Simulation summary

Q: What does rVV10 give for PtTe₅ [Cmmm, no. 65] (at 1.5 GPa)?
A: The V/N is 29.9 Å^3/atom.

Q: What does HSEsol give for Ta₂RuN [P6̄m2, no. 187]?
A: The V/N is 13.1 Å^3/atom.